First-principles data

[r2SCAN+rVV10] CaSO4 (space group P41212): density = 3.01 g cm⁻³, cohesive energy of the solid = 5.19 eV per atom [measured: CaSO4 (Cmcm): cohesive energy = 2887.8 kJ/mol, or 4.9883 eV per atom (298 K, standard enthalpy of atomisation); CaSO4 (anhydrite, Cmcm): density = 2.98 g/cm³]
[r2SCAN+U] NaAgCu2O4 (space group P-1): density = 5.80 g cm⁻³, total density of states (TDOS) at EF = 0.127 per eV per atom
[r²SCAN] Na6LiSc14As7S14 (space group R-3): E_form = -1.83 eV per atom
[r²SCAN] (01-15)-oriented V2B2C surface (space group R-3m): surface energy σ = 1.60 J m⁻²